DFT results

At the DFT (PBEsol) level, Li2TaNbO6 in R3, rhombohedral (+1.5% shear strain between [1-100] and [11-20]) shows an average nearest-neighbour interatomic distance of 1.928 Å, a shortest center-to-vertex distance in the O coordination polyhedron of 1.892 Å and a largest O–ligand distance in the first coordination shell of 2.294 Å.
At the r2SCAN meta-GGA level, Sc2In3AlN6 in Fmmm (+1.5% shear strain between [010] and [001]) shows an average nearest-neighbour interatomic distance of 2.191 Å, a shortest center-to-vertex distance in the In coordination polyhedron of 2.259 Å and a largest In–ligand distance in the first coordination shell of 2.283 Å.